DFT results

Rh5Cu (C2/m)
functional: BLYP
average DOS within approximately ±0.2 eV of the Fermi level: 1.593 states/eV per atom

VSiSb (P4/nmm), (100) surface, 7.0 Å film
functional: MVS
magnetization M: 0.33 μB/atom

SrMg2Ag4, (100)-oriented slab, ~11 Å thick, indexed on the ordered crystal's axes, outermost Ag replaced by Zn
functional: vdW-DF2
theoretical bandgap energy: 0.00 eV

Sc5Al3N8 (P2/m, no. 10), neutral Al antisite on the Sc site (Al_Sc) (site 3 of 4), periodic cell with 32 atoms
functional: HSE06
theoretical max. energy gap near EF: 1.661 eV
theoretical ε(lowest unoccupied) − ε(highest occupied): 1.661 eV

TaNbN (P21/m, no. 11), (001) surface plane, 10.8 Å thick film
functional: optB88-vdW
average DOS within approximately ±0.2 eV of the Fermi level: 0.766 states/eV per atom

Ba3Pb5O8 (I4mm)
functional: SevenNet-0+D3(BJ) (machine-learned potential)
atomic volume: 19.7 Å³/atom

TaSn4Se10 (P-3m1, no. 164), Sb-on-Sn substitution (Sb_Sn) (site 2 of 2), 1 out of 12
functional: r2SCAN+D3(BJ)
lattice constant a: 3.763 Å
c: 31.24 Å
mean dopant-site bond length (CN = 6): 2.746 Å
relative change in volume per atom: 0.350 %

TaMnPt2 (I4/mmm, no. 139), Nb-on-Ta substitution (Nb_Ta), 1 out of 9
functional: r2SCAN
average DOS within approximately ±0.4 eV of the Fermi level: 0.551 states/eV per atom
spin polarization near the Fermi level: -42.90 %
cell spin magnetic moment: 27.8 μ_B
maximum spin magnetic moment on a single atom: 3.591 μ_B

BaFeSi3, (100)-oriented slab, ~8 Å thick, indexed on the ordered crystal's axes, outermost Fe replaced by Cu
functional: HSE06
work function φ: 3.27 eV

Cu6Zn (R-3, no. 148), (11-20) surface plane, 10.1 Å thick film
functional: r2SCAN
specific surface energy: 1.76 J/m2

HfTiNi2 (P21/m, no. 11)
functional: r2SCAN
atomic volume: 14.8 Å³/atom

ZrP2S6 (P42/m, no. 84), Sn-on-P substitution (Sn_P), 1 out of 8
functional: LDA
theoretical max. energy gap near EF: 1.345 eV
theoretical ε(lowest unoccupied) − ε(highest occupied): 0.000 eV

TaMo4S6Se4 (Cm, no. 8)
functional: MVS
average DOS within approximately ±0.4 eV of the Fermi level: 0.214 states/eV per atom

LiTlSe2 (I-42d, no. 122), Ga-on-Tl substitution (Ga_Tl), 1 out of 8
functional: sX-LDA
theoretical max. energy gap near EF: 1.437 eV
theoretical ε(lowest unoccupied) − ε(highest occupied): 1.437 eV

Nb2MoSe6 (C2/m, no. 12), two-dimensional crystal, 1L
functional: v2-sregTM
work function φ: 5.40 eV

InGa5Se5S (Cm, no. 8), two-dimensional crystal, 2L
functional: HSE06+D3
remark: doubtful
electron affinity: 3.57 eV

PbO (lead(II) oxide) (I4/m, no. 87), Bi-on-Pb substitution (Bi_Pb), 1 out of 12
functional: r2SCAN
theoretical max. energy gap near EF: 1.518 eV
theoretical ε(lowest unoccupied) − ε(highest occupied): 0.000 eV
expt.: undoped PbO (α-PbO litharge, tetragonal, P4/nmm): band gap = 1.92 eV

YAuSi (P-6m2), (11-20) surface, 6.4 Å film
functional: r2SCAN
specific surface energy: 1.53 J/m2

Mg8In3 (C2/m, no. 12), (100) surface plane, 9.6 Å thick film
functional: PBEsol
remark: doubtful
average DOS within approximately ±0.2 eV of the Fermi level: 0.565 states/eV per atom

Ba4Rh2AuZn (P-6m2, no. 187), (11-20) surface plane, 11.3 Å thick film
functional: HISS
work function φ: 2.55 eV

SiSe2 (silicon diselenide) (P21/c, no. 14)
functional: r2SCAN+D3(BJ)
theoretical max. energy gap near EF: 2.682 eV
theoretical ε(lowest unoccupied) − ε(highest occupied): 2.682 eV
expt.: SiSe2 (phase not stated): band gap = 2.4 eV

PtAg2Cu3 (Pmmm, no. 47)
functional: r2SCAN+D3(BJ)
average DOS within approximately ±0.4 eV of the Fermi level: 0.321 states/eV per atom

Ag8Ge (I4/mmm, no. 139), (100) surface plane, 17.2 Å thick film
functional: r2SCAN+SOC
average DOS within approximately ±0.2 eV of the Fermi level: 0.287 states/eV per atom

Sc6Sn2O (P-3m1), (0001) surface, 5.1 Å film
functional: r2SCAN
specific surface energy: 1.27 J/m2